Crystal	Space group	Functional	Result
TiSnO4	Pnc2, No. 30	HSE06	calculated bandgap energy 4.71 eV
CsYZnTe3	Cmcm	r²SCAN+rVV10	enthalpy of formation -1.31 eV atom⁻¹
BAsO3	Cc	HSE06, on the structure from r²SCAN, of the electrons alone, at long wavelengths	index of refraction calculated with HSE06 1.690; optical birefringence from the HSE06 hybrid functional 0.191
lithium tungsten oxide	I4_1/amd, No. 141	r²SCAN	magnetization M 0.00 μ_B/atom